Task: estimate the r2SCAN meta-GGA result for zinc monoxide ([0001], [1-100] shear strain component = +2.25%).
Answer: average distance from each atom to its closest neighbor 1.975 Å, distance from zinc to the closest atom in its first coordination shell 1.975 Å and distance from Zn to its farthest first-shell neighbor 1.980 Å

Q: What does r2SCAN meta-GGA give for tetragonal Mg3Zn2O5 (I4/mmm) ([001], [100] shear strain component = +1.8%)?
A: The average distance from each atom to its closest neighbor is 2.099 Å, the distance from oxygen to the closest atom in its first coordination shell is 2.081 Å and the distance from O to its farthest first-shell neighbor is 2.155 Å.

Task: estimate the r2SCAN meta-GGA result for W2Nb (Cmmm) (on the lattice of W2Mo).
Answer: average distance from each atom to its closest neighbor 2.724 Å and avg. NN distance at the Nb site (8 neighbors) 2.745 Å

Q: What does r2SCAN meta-GGA give for rhombohedral HfNiSi4 (R-3m) (in the TiNiSi4 lattice)?
A: The average distance from each atom to its closest neighbor is 2.317 Å and the avg. NN distance at the Hf site (8 neighbors) is 2.678 Å.

Task: estimate the r2SCAN meta-GGA result for orthorhombic WPd2 (Immm) (in the NbPd2 lattice).
Answer: average distance from each atom to its closest neighbor 2.770 Å and avg. NN distance at the W site (12 neighbors) 2.801 Å

Task: estimate the r2SCAN meta-GGA result for orthorhombic LaMg (Imma) (in the LaIn lattice).
Answer: average distance from each atom to its closest neighbor 3.233 Å and avg. NN distance at the Mg site (2 neighbors) 3.098 Å

Q: What does r2SCAN meta-GGA give for trigonal In2AlPSb2 (P3m1) (in the In2AlAsSb2 lattice)?
A: The average distance from each atom to its closest neighbor is 2.623 Å and the avg. NN distance at the P site (4 neighbors) is 2.607 Å.

Task: estimate the HSE06 hybrid DFT result for Be2Sn2PAs3 (C2) (+3% biaxial strain in the (001) plane, other dimensions held).
Answer: average distance from each atom to its closest neighbor 2.355 Å, distance from beryllium to the closest atom in its first coordination shell 2.254 Å and distance from Be to its farthest first-shell neighbor 2.345 Å

Q: What does rVV10 give for monoclinic MoGeO2 (C2/m) (in the MoSnO2 lattice)?
A: The average distance from each atom to its closest neighbor is 2.205 Å and the avg. NN distance at the Ge site (2 neighbors) is 2.381 Å.

Q: What does r2SCAN meta-GGA give for tetragonal Lu2RuAgC (P4/mmm) (in the La2RuAgC lattice)?
A: The average distance from each atom to its closest neighbor is 2.514 Å and the avg. NN distance at the Lu site (2 neighbors) is 2.678 Å.

Task: estimate the r2SCAN meta-GGA result for monoclinic MoNbCN (P2_1/m) (in the TiNbCN lattice).
Answer: average distance from each atom to its closest neighbor 2.132 Å and avg. NN distance at the Mo site (6 neighbors) 2.188 Å

Q: What does DFT (PBEsol) give for ScIrCoO6 (P312) (on the lattice of LaIrCoO6)?
A: The average distance from each atom to its closest neighbor is 1.980 Å and the avg. NN distance at the Sc site (6 neighbors) is 2.318 Å.